Calculated properties

According to PBE0-D3(BJ)/SMD//B3LYP-D4, the wet-chemical oxidation of the Ge-H bond in a Ge(SiH₃)(OH)₂-H cluster representing SiGe by aqueous HO₂⁻ (microsolvated by 3 additional waters, 1 mol/L etchant, concerted oxidation) (remark: this method missed its lab check; ωB97M-V's barriers for Ge and SiGe are far above those from measured etch rates) has a Gibbs energy barrier at 25 °C (largest rise from the reactants or any minimum reached first) of 86.4 kJ/mol and a log10 of the Eyring rate per bond in s⁻¹ (25 °C, 1 mol/L of etchant) of -2.4.

According to PBE0-D3(BJ)/SMD//B3LYP-D4, the hydrolysis of the Si-Si bond in SiH₂(OH)-Si(SiH₃)₃ (a cluster model of silicon) in aqueous solution (direct mechanism in pure water, no adduct, 3 extra explicit H2O) (remark: this method missed its lab check) has a Gibbs energy barrier at 25 °C (largest rise from the reactants or any minimum reached first) of 74.3 kJ/mol and a log10 of the Eyring rate per bond in s⁻¹ (25 °C, in pure water) of -0.2.

According to LC-ωPBE-D3(BJ)/SMD//B3LYP-D4, the aqueous cleavage of the Ta-O bond of TaO(OH)2-OTaO(OH)2 (a cluster model of Ta2O5) by water (3 further explicit waters, in pure water, hydrolysis) (remark: this method missed its lab check; the metal has fewer neighbors than in many solids, so may react far more easily than its film; the metal may hold too few waters; ωB97M-V's barriers on metals are below measured ones; forms with a further bridge, which can be much lower, were left out) has a Gibbs energy barrier at 25 °C (largest rise from the reactants or any minimum reached first) of 62.9 kJ/mol and a log10 of the Eyring rate per bond in s⁻¹ (25 °C, in pure water) of 1.8.

At the PBE0-D3(BJ)/SMD//B3LYP-D4 level, Si-Si scission by OH⁻(aq) (Si model cluster: SiH(OH)₂-SiH₃) (extra explicit waters: 3, etchant: 1 M, mechanism: associative) (remark: this method missed its lab check) shows a Gibbs energy barrier at 25 °C (largest rise from the reactants or any minimum reached first) of 46.0 kJ/mol and a log10 of the Eyring rate per bond in s⁻¹ (25 °C, 1 mol/L of etchant) of 4.7.

At the r2SCAN-D4/SMD//B3LYP-D4 level, the cleavage of the Si–O bond in Si(OH)₂F-OH by aqueous HF (3 extra explicit H2O, [etchant] = 1 M, associative alternative to the lowest pathway found) (remark: this method missed its lab check) shows a Gibbs energy barrier at 25 °C (largest rise from the reactants or any minimum reached first) of 37.4 kJ/mol.

At the r2SCAN-D4/SMD//B3LYP-D4 level, aqueous Si–N cleavage of the Si(NH₂)₃-NHSi(NH₂)₃ cluster model of SiN_x with water as the reactant and H₃PO₄ as the promoter (extra explicit waters: 3, etchant: 1 M, mechanism: associative) (remark: this method missed its lab check; probably overstates the barrier, as another protonated group would leave first; ωB97M-V's Si-N barriers are far below those from measured etch rates) shows a Gibbs energy barrier at 25 °C (largest rise from the reactants or any minimum reached first, even off the path) of 40.8 kJ/mol and a log10 of the Eyring rate per bond in s⁻¹ (25 °C, 1 mol/L of etchant) of 5.6.

According to PBE0-D3(BJ)/SMD//B3LYP-D4, aqueous Si–N hydrolysis of the Si(OH)₃-NH₂ cluster model of SiN_x with water as the attacking species (microsolvated by 6 additional waters, in pure water, associative channel, not the lowest located) (remark: this method missed its lab check; ωB97M-V's Si-N barriers are far below those from measured etch rates) has a Gibbs energy barrier at 25 °C (largest rise from the reactants or any minimum reached first) of 41.1 kJ/mol.

At the PBE0-D3(BJ)/SMD//B3LYP-D4 level, Si-O bond breaking by H2O, with assistance from HF, in the water-solvated Si(OH)₂F-OSi(OH)₃ cluster model of SiO₂ (extra explicit waters: 3, etchant: 1 M, mechanism: associative) (remark: this method missed its lab check) shows a Gibbs energy barrier at 25 °C (largest rise from the reactants or any minimum reached first) of 78.1 kJ/mol and a log10 of the Eyring rate per bond in s⁻¹ (25 °C, 1 mol/L of etchant) of -0.9.

According to ωB97M-V/C-PCM//B3LYP-D4, the aqueous cleavage of the Ge-S bond of Ge(OH)3-SGeH3 (a cluster model of sulfur-passivated germanium) by H3PO4 (microsolvated by 3 additional waters, etchant at 1 mol L⁻¹, second alternative to the lowest-energy path found, associative mechanism) (remark: this method missed its lab check) has a Gibbs energy barrier at 25 °C (largest rise from the reactants or any minimum reached first) of 106.0 kJ/mol.

According to ωB97M-V/C-PCM//B3LYP-D4, the breaking of the silicon–germanium bond of Si(OSiH₃)(GeH₃)₂-GeH₃, a cluster mimicking SiGe covered by its native oxide, by the OH⁻ ion in water (extra explicit waters: 3, etchant: 1 M, mechanism: associative) (remark: this method missed its lab check; rough, as its top isn't a saddle; ωB97M-V's barriers for Ge and SiGe are far above those from measured etch rates) has a Gibbs energy barrier at 25 °C (largest rise from the reactants or any minimum reached first) of 44.8 kJ/mol and a log10 of the Eyring rate per bond in s⁻¹ (25 °C, 1 mol/L of etchant) of 4.9.

At the ωB97M-V/C-PCM//B3LYP-D4 level, the aqueous In(OH)₂(H₂O)-AsH₂ + HF reaction (In–As cleavage, InAs cluster model) (3 additional explicit water molecules, 1 M etchant, pathway in which the metal first binds the incoming group) (remark: this method missed its lab check; the metal has fewer neighbors than in many solids, so may react far more easily than its film; the metal may hold too few waters; ωB97M-V's barriers on metals are below measured ones) shows a Gibbs energy barrier at 25 °C (largest rise from the reactants or any minimum reached first, even off the path) of 103.7 kJ/mol and a log10 of the Eyring rate per bond in s⁻¹ (25 °C, 1 mol/L of etchant) of -5.4.

At the LC-ωPBE-D3(BJ)/SMD//B3LYP-D4 level, the aqueous cleavage of the Si-Si bond of SiH3-SiH3 (a cluster model of silicon) by HF2⁻ with NH4⁺ (3 extra explicit H2O, [preassociated etchant] = 1 M, associative mechanism) (remark: this method missed its lab check) shows a Gibbs energy barrier at 25 °C (largest rise from the reactants or any minimum reached first) of 114.7 kJ/mol and a log10 of the Eyring rate per bond in s⁻¹ (25 °C, 1 mol/L of preassociated etchant) of -7.3.

According to LC-ωPBE-D3(BJ)/SMD//B3LYP-D4, HCl-induced Hf–O bond scission in HfF₃-OSi(OH)₃ (a cluster representing hafnium silicate) in water (3 more waters included explicitly, 1 mol dm⁻³ etchant with its components already associated, metal first takes up the new ligand) (remark: this method missed its lab check; the metal has fewer neighbors than in many solids, so may react far more easily than its film; the metal may hold too few waters; ωB97M-V's barriers on metals are below measured ones; forms with a further bridge, which can be much lower, were left out) has a Gibbs energy barrier at 25 °C (largest rise from the reactants or any minimum reached first) of 29.1 kJ/mol and a log10 of the Eyring rate per bond in s⁻¹ (25 °C, 1 mol/L of preassociated etchant) of 7.7.

At the LC-ωPBE-D3(BJ)/SMD//B3LYP-D4 level, the breaking of the silicon-silicon bond in SiH(SiH₃)(OH)-SiH₃ (a molecular model of silicon) by H₃PO₄ under aqueous conditions (explicit solvation by 3 further H2O, 1 mol dm⁻³ etchant, direct mechanism involving no adduct, as an alternative to the lowest route found) (remark: this method missed its lab check) shows a Gibbs energy barrier at 25 °C (largest rise from the reactants or any minimum reached first) of 123.3 kJ/mol.

At the ωB97M-V/C-PCM//B3LYP-D4 level, the aqueous cleavage of the Si-N bond of Si(NH2)3-NH2 (a cluster model of silicon nitride) by H2PO4⁻ (3 further explicit waters, etchant at 1 mol/L, an alternative to the lowest path found, associative path) (remark: this method missed its lab check; ωB97M-V's Si-N barriers are far below those from measured etch rates) shows a Gibbs energy barrier at 25 °C (largest rise from the reactants or any minimum reached first) of 47.0 kJ/mol.

According to r2SCAN-D4/SMD//B3LYP-D4, H₂PO₄⁻-mediated Si–O bond scission in the SiO₂ model cluster Si(OSiH₃)₂F-OSiH₃ in water (extra explicit waters: 3, etchant: 1 M, mechanism: associative) (remark: this method missed its lab check) has a Gibbs energy barrier at 25 °C (largest rise from the reactants or any minimum reached first) of 36.2 kJ/mol and a log10 of the Eyring rate per bond in s⁻¹ (25 °C, 1 mol/L of etchant) of 6.5.

At the LC-ωPBE-D3(BJ)/SMD//B3LYP-D4 level, the aqueous cleavage of the Si-O bond of Si(OH)2-O in the ring Si(OH)2O(SiH2O)4 (a cluster model of SiO2) by HF (3 extra explicit H2O, [etchant] = 1 M, associative alternative to the lowest pathway found) (remark: this method missed its lab check) shows a Gibbs energy barrier at 25 °C (largest rise from the reactants or any minimum reached first) of 48.9 kJ/mol.

According to PBE0-D3(BJ)/SMD//B3LYP-D4, the aqueous-phase reaction of two molecules of HF with the low-k SiCOH model cluster Si(OH)₃–CH₃ that breaks the Si–C bond (3 further explicit waters, etchant at 1 mol/L, its parts already together, an alternative to the lowest path found, dissociative path) (remark: this method missed its lab check; rough, as a constrained structure stands in for a saddle) has a Gibbs energy barrier at 25 °C (largest rise from the reactants or any minimum reached first) of 168.2 kJ/mol.

At the ωB97M-V/SMD//B3LYP-D4 level, aqueous Si-N bond scission in Si(NHSiH₃)₂F-NHSiH₃ (a cluster representing silicon nitride) by H₃PO₄ in the presence of H₃O⁺ (associative mechanism, not the lowest pathway located, 3 additional explicit waters, preformed etchant complex at 1 mol/L) (remark: this method missed its lab check; ωB97M-V's Si-N barriers are far below those from measured etch rates) shows a Gibbs energy barrier at 25 °C (largest rise from the reactants or any minimum reached first) of 39.6 kJ/mol.

According to PBE0-D3(BJ)/SMD//B3LYP-D4, OH⁻-mediated In–Sb bond scission in the InSb model cluster InCl₂(H₂O)-SbH₂ in water (hydrolysis reaction, 3 additional explicit waters, etchant concentration 1 mol/L) (remark: this method missed its lab check; the metal has fewer neighbors than in many solids, so may react far more easily than its film; the metal may hold too few waters; ωB97M-V's barriers on metals are below measured ones) has a Gibbs energy barrier at 25 °C (largest rise from the reactants or any minimum reached first) of 127.8 kJ/mol and a log10 of the Eyring rate per bond in s⁻¹ (25 °C, 1 mol/L of etchant) of -9.6.

At the LC-ωPBE-D3(BJ)/SMD//B3LYP-D4 level, aqueous-phase Si–C bond cleavage by H2O in Si(CH₂SiH₃)₂(OH)-CH₂SiH₃ (SiC or SiCO cluster model) (3 further explicit waters, in pure water, an alternative to the lowest path found, dissociative path) (remark: this method missed its lab check; rough, as a constrained structure stands in for a saddle) shows a Gibbs energy barrier at 25 °C (largest rise from the reactants or any minimum reached first) of 200.8 kJ/mol.

According to ωB97M-V/C-PCM//B3LYP-D4, the aqueous cleavage of the Ge-Ge bond of GeH2(GeH3)-GeH3 (a cluster model of germanium) by H3PO4 (3 further explicit waters, etchant at 1 mol/L, direct path with no adduct) (remark: this method missed its lab check; ωB97M-V's barriers for Ge and SiGe are far above those from measured etch rates) has a Gibbs energy barrier at 25 °C (largest rise from the reactants or any minimum reached first) of 182.2 kJ/mol and a log10 of the Eyring rate per bond in s⁻¹ (25 °C, 1 mol/L of etchant) of -19.1.

According to DLPNO-CCSD(T)/CBS//B3LYP-D4 plus ωB97M-V/SMD solvation, the breaking of the silicon-silicon bond in Si(SiH₃)₂(OH)-SiH₃ (a molecular model of silicon) by NH₃ under aqueous conditions (direct reaction in 1 M etchant without forming an adduct, 3 extra explicit solvent waters) (remark: this method missed its lab check) has a Gibbs energy barrier at 25 °C (largest rise from the reactants or any minimum reached first) of 133.5 kJ/mol and a log10 of the Eyring rate per bond in s⁻¹ (25 °C, 1 mol/L of etchant) of -10.6.

According to ωB97M-V/C-PCM//B3LYP-D4, the aqueous cleavage of the Si-N bond of Si(OSiH3)3-NHSiH3 (a cluster model of silicon oxynitride) by HF (3 further explicit waters, etchant at 1 mol/L, associative path) (remark: this method missed its lab check; ωB97M-V's Si-N barriers are far below those from measured etch rates) has a Gibbs energy barrier at 25 °C (largest rise from the reactants or any minimum reached first) of 66.1 kJ/mol and a log10 of the Eyring rate per bond in s⁻¹ (25 °C, 1 mol/L of etchant) of 1.2.